First-principles data

Crystal	Space group	System	Theory	Remark	Isotropic ⁷³Ge hyperfine coupling a [MHz]	Axial ⁷³Ge hyperfine coupling b (A∥ = a + 2b) [MHz]
diamond-cubic germanium	-	iron interstitial defect (Feᵢ), at the measured lattice, charge +1, spin 3/2, about C3v symmetry, nucleus: Ge with 4 Ge at 2.44 to 2.45 Å, 4.75 Å from the atom with the most spin, mean of 3 alike	PBEsol on HSE06 geometries	the isotropic part lacks core polarization	-1.84	-0.20
β-silicon nitride	-	complex formed by a boron atom occupying a silicon lattice site and a germanium atom occupying a silicon lattice site (B_Si–Ge_Si), charge 0, spin 1/2, about Cs symmetry, nucleus: Ge with 4 N at 1.81 to 1.89 Å, part of the defect, 1.89 Å from the atom with the most spin	r²SCAN on HSE06 geometries	the isotropic part lacks core polarization	13.4	0.59
zinc-blende SiGe	F4̄3m, #216	mercury atom occupying a silicon lattice site (Hg_Si), an ordered alloy, charge -1, spin 1/2, about Cs symmetry, nucleus: Ge with 4 Si at 2.40 to 2.41 Å, 3.82 Å from the atom with the most spin, mean of 2 alike	PBEsol on HSE06 geometries	sensitive to the k-mesh; the isotropic part lacks core polarization	-7.23	-1.81
α-quartz germanium dioxide	P3₁21, #152	complex formed by a fluorine atom occupying an oxygen lattice site and a hydrogen interstitial defect (F_O–Hᵢ), charge +1, spin 1/2, about C1 symmetry, nucleus: Ge with 3 O at 1.76 to 1.94 Å, part of the defect and with the most spin	DD-PBE0 on HSE06 geometries	this charge is never the stable one; the isotropic part lacks core polarization	-888	-17.8
wurtzite aluminum nitride	P6₃mc, #186	complex formed by a germanium atom occupying an aluminum lattice site and an yttrium atom occupying an aluminum lattice site (Ge_Al–Y_Al), charge 0, spin 1/2, about C1 symmetry, nucleus: Ge with 4 N at 1.91 to 1.96 Å, part of the defect and with the most spin	r²SCAN on HSE06 geometries	this charge is never the stable one; the isotropic part lacks core polarization	-275	-10.5
monoclinic ZrO2	P21/c	Ge on Zr's site next to Ge on Zr's site, charge -1, spin 1/2, about C1 symmetry, nucleus: Ge with 3 O at 1.83 to 1.87 Å, part of the defect and with the most spin	DD-PBE0 on HSE06 geometries	this charge is never the stable one; the isotropic part lacks core polarization	-1013	-15.2
cubic yttrium oxide	Ia3̄, #206	complex formed by a germanium atom occupying an yttrium lattice site and a nitrogen atom occupying an oxygen lattice site (Ge_Y–N_O), charge -1, spin 1/2, on the Y site with 6 O at a mean 2.28 Å, about C1 symmetry, nucleus: Ge with 1 N at 1.82 Å and 2 O at 1.91 to 1.95 Å, part of the defect and with the most spin	PBEsol on HSE06 geometries	this charge is never the stable one; the isotropic part lacks core polarization	-640	-15.2
hexagonal lanthanum oxide	P3̄m1, #164	complex formed by a germanium atom occupying a lanthanum lattice site and a lanthanum vacancy (Ge_La–V_La), charge -1, spin 1/2, about C1 symmetry, nucleus: Ge with 4 O at 1.76 to 1.79 Å, part of the defect, 3.37 Å from the atom with the most spin	PBEsol on HSE06 geometries	this charge is never the stable one; the isotropic part lacks core polarization	3.32	-0.11
corundum (alumina)	-	complex formed by a calcium atom occupying an aluminum lattice site and a germanium atom occupying an aluminum lattice site (Ca_Al–Ge_Al), charge +2, spin 1, about C1 symmetry, nucleus: Ge with 6 O at 1.87 to 1.93 Å, part of the defect, 5.3 Å from the atom with the most spin	r²SCAN on HSE06 geometries	the isotropic part lacks core polarization	0.25	-0.02